Calculated properties

Calculations on Ag4In7Sn in P-43m with MACE-MPA-0 (machine-learned potential) yield a formation energy of -0.03 eV/atom.
Calculations on WReS3Te in #156 with r2SCAN+rVV10 (remark: doubtful: it includes the strain energy of another functional's geometry) yield a formation energy of -0.41 eV/atom.
Calculations on HfRu2N3 in #164 with DFT (PBEsol) (remark: doubtful) yield a formation energy of -0.29 eV/atom.
Calculations on ordered Sn0.5Si0.5C in #156 with SCAN (remark: doubtful: it includes the strain energy of another functional's geometry) yield a formation energy of 0.99 eV/atom.
Calculations on KNiS6I in #149 with DFT (PBEsol) yield a formation energy of 0.08 eV/atom.
Calculations on In2Ga2P3Bi in #8 with PET-OMat-S (machine-learned potential) yield a formation energy of -0.16 eV/atom.
With PW91, we obtain for TiNbSi4 in F222 a formation energy of -0.54 eV/atom.
With DFT (PBE), we obtain for Zr6Os6FeGa16 in #225 a formation energy of -0.33 eV/atom.